Compound, Space group, Functional, Remark, Result
"hexagonal MoTe2 (0001) grown on CuBSe2 (101), lattice match 2", -, r²SCAN+rVV10, -, work of separation 0.394 J/m²; shortest distance across 2.62 Å; interface dipole -0.397 eV
"Si1−xGex (x = 0.65625)/Si0.625Ge0.34375Sn0.03125 interface, pseudomorphic on Si0.5Ge0.5(001)", -, HSE06+SOC, -, electron barrier from the first layer into the second -0.175 eV; hole barrier from the first layer into the second 0.210 eV; theoretical first layer's gap 0.911 eV; theoretical second layer's gap 0.945 eV
InGaAs2 (100) [zincblende (110)] covered by GeS (001), -, r²SCAN+rVV10 with HSE06 band edges, -, valence offset (film less substrate) -0.212 eV; conduction offset (film less substrate) 0.918 eV
monolayer SnS2 on RuAl(110), -, r²SCAN+rVV10 with HSE06 band edges, "the sheet didn't stay whole; this method failed a lab check: a barrier's change between two contacts, against spectra", electron barrier 0.735 eV; hole barrier 1.73 eV
Cu (111) coating on BaO-terminated BaSnO3 (001), -, r²SCAN+rVV10, -, spacing 2.50 Å
two-layer MgPSe3, -, r²SCAN+rVV10, this method failed a lab check: work of separation, work of separation 0.235 J/m²
"Au (110) grown on KBiS2 (10-14), lattice match 2", -, r²SCAN+rVV10, -, shortest distance across 2.53 Å; interface dipole 1.50 eV
"HgxMg1−xSe (x = 0.375)/CdS interface, pseudomorphic on InP(001)", -, HSE06+SOC, -, electron barrier from the first layer into the second -0.0619 eV; hole barrier from the first layer into the second 0.462 eV; theoretical first layer's gap 1.69 eV; theoretical second layer's gap 2.09 eV
Pmn21 Cu2ZnSiS4(010) on P-3m1 Hf2N2S(0001), -, r²SCAN+rVV10 with HSE06 band edges, -, valence offset (film less substrate) 0.142 eV; conduction offset (film less substrate) 1.09 eV
IrZn/a-Al2O3, -, r²SCAN with HSE06 band edges, a learned potential made the glass; doubtful, hole barrier 4.18 eV
MnTiO3 (01-12) covered by cubic ZrO2 (110), -, r²SCAN+rVV10 with HSE06 band edges, -, valence offset (film less substrate) -1.62 eV; conduction offset (film less substrate) 0.0231 eV
Zn2MgTe3, #9, r²SCAN, -, work of adhesion to Ag(001) by r2SCAN 0.47 J/m²; wetting ratio with Ag(001) by r2SCAN 0.23